Calculated properties

trigonal K3IBr2 (#164) by DFT (PBE) -> hole effective mass (harmonic mean over directions) 1.536 m_0, G_Hill 6.82 GPa, Hill-averaged Young's modulus 17.28 GPa, elastic constant C11 20.87 GPa, elastic constant C12 7.02 GPa
trigonal Hg4Zn4S7Se (#156), -1.5% uniaxial strain along [0001] by hybrid DFT (HSE06) -> calculated Eg^dir 1.116 eV
PbSiP2 (P3m1), +1.6% biaxial strain in the (0001) plane by PBE+D3 -> total energy per atom referenced to zero strain 5.083 meV per atom, average in-plane stress (tensile positive) 1.880 GPa
tetragonal In2GaAlN4 (#82) by HSE06@PBE -> calculated Eg^dir 2.042 eV
rhombohedral AgBiNCl (#160), at 1 GPa by rev-vdW-DF2 -> average volume per atom 19.3 Å^3/atom
tetragonal Hf3NbO8 (#115) by DFT (PBEsol) -> average volume per atom 10.7 Å^3/atom
rhombohedral Na2HCl (#166), -2.4% biaxial strain in the (0001) plane by PBEsol+D3(BJ) -> average volume per atom 16.7 Å^3/atom
tetragonal Sr2HgCrS4 (#123) by DFT (PBEsol) (remark: doubtful) -> effective mass of electrons 0.52 m_0
orthorhombic Mo2TaNbO8 (#35) by DFT (LDA) -> lattice constant a 6.874 Å, lattice parameter b 6.888 Å, length of lattice vector c 5.624 Å, mass per unit volume 7.405 g/cm³, mean nearest-neighbor separation 1.975 Å, distance from oxygen to the closest atom in its first coordination shell 1.925 Å
hexagonal Na6AsBi (#187) by DFT (PBEsol) -> average volume per atom 27.6 Å^3/atom
monoclinic YSc3Al2N6 (#5), -2% biaxial strain in the (001) plane by DFT (PBE) (remark: doubtful) -> effective mass of electrons 0.30 m_0
monoclinic W3S5Se (#8), +3% biaxial strain in the (001) plane by PBE+D3(BJ) -> lowest Γ-point phonon frequency excluding acoustic modes (imaginary reported as negative) 122.3 cm⁻¹
tetragonal Fe3CoMnNi (#99) by MACE-MPA-0 (machine-learned potential) -> G_Hill 70.85 GPa, Hill-averaged Young's modulus 182.5 GPa, elastic constant C11 276.3 GPa, elastic constant C12 34.53 GPa, elastic constant C13 115.5 GPa, elastic constant C33 210.0 GPa
RhCoCu4Al6 (P2/m) by DFT (LDA) -> average volume per atom 13.1 Å^3/atom
rhombohedral Rb2ZnSeSO6 (#166) by DFT (PBEsol) -> average volume per atom 15.2 Å^3/atom
Hg2SeTe (P3m1) by MACE-MPA-0 (machine-learned potential) (remark: without LO-TO splitting) -> highest-frequency Γ mode without LO–TO splitting 137 cm⁻¹